[PET-OMat-S+D3(BJ) (machine-learned potential)] In5ScN6 in P31m, no. 157: K_0 = 129 GPa
[PBE+D3(BJ)] WSSe in P-6m2, no. 187, under an applied pressure of 1.5 GPa: lowest ω_opt(Γ) (< 0 if imaginary) = 22.32 1/cm, direction-averaged optical dielectric constant = 12.84, mean long-wavelength refractive index = 3.584
[PBE+D3(BJ)] TaMoS2Se2 in P-6m2, no. 187, (0001) plane strained biaxially by -3% (remark: doubtful: the average over energy may be far from the value at the Fermi level itself, and can even change the other way): DOS near E_F (about ±0.2 eV) = 0.594 states/eV per atom
[DFT-PBEsol] barium zirconate in I4/mcm, no. 140, using the SrZrO3 cell parameters: mean nearest-neighbor separation = 2.191 Å, mean Ba-site bond distance (CN = 8) = 2.799 Å
[DFT (LDA)] Sn3CGe2 in P3m1, no. 156 (remark: without LO-TO splitting): ω_max(Γ) = 546 1/cm
[AM05] LaIn3 in Pm-3m, no. 221 (remark: without LO-TO splitting): ω_max(Γ) = 141 1/cm
[r2SCAN+rVV10] Pb2HfTiO6 in Pmm2, no. 25: lowest ω_opt(Γ) (< 0 if imaginary) = -34.14 1/cm
[WC] arsenic telluride, atomically thin sheet, both in-plane lattice constants changed by +1.2%: reciprocal of the direction-averaged inverse hole effective mass = 0.298 m₀